Ti4PdZn5 (space group P4/mmm) by DFT-r2SCAN => nearest-neighbour bond length d(Pd–Zn) 2.61 Å, nearest-neighbour bond length d(Ti–Zn) 2.69 Å